HISS run on Ag6SiSO8 (I4_1/amd, no. 141), substitutional Na on the Ag site (5-fold site), 1 out of 12 finished: calculated HOMO-LUMO energy gap ΔEHL = 2.015 eV
r²SCAN run on NbVMo3 (Cmcm, no. 63), (001) slab, slab thickness = 4.4 Å finished: surface energy per unit area = 2.81 J/m²